With r2SCAN, we obtain for the (111) surface of tetragonal Ni₂B (space group I4/mcm, No. 140) (no spin) a surface formation energy of 2.59 J m⁻².
Calculations on the (111) surface of Ni3AuN (space group Pm-3m) with PBEsol yield a surface formation energy of 1.90 J m⁻².
Calculations on the (114) surface of tetragonal Ca₃Mg₈RuRh₃ (space group I4/mmm, No. 139) with r2SCAN (remark: perhaps lowered by a distortion) yield a surface formation energy of 1.02 J m⁻².
Calculations on the (010) surface of Cs2CaO2 (space group Ibam) with r2SCAN+rVV10 yield a surface formation energy of 0.39 J m⁻².
With r2SCAN+rVV10, we obtain for the (210) surface of cubic La₃GeC (space group Pm-3m, No. 221) a surface formation energy of 0.95 J m⁻².
With r2SCAN, we obtain for the (010) surface of monoclinic Ga(OH)₂F (space group P2₁/c, No. 14) a surface formation energy of 0.70 J m⁻².
Calculations on the (130) surface of monoclinic Mg₆Sn₁₀IrSbO₃₀ (space group Cm, No. 8) with r2SCAN yield a surface formation energy of 0.91 J m⁻².
Experimentally, NaBr (Fm-3m) has a surface energy of 0.178 J/m² ((001) face, extrapolated to 0 K, cleavage or contact angle). Calculations on the (211) surface of cubic NaBr (space group F-43m, No. 216) with r2SCAN+rVV10 yield a surface formation energy of 0.26 J m⁻².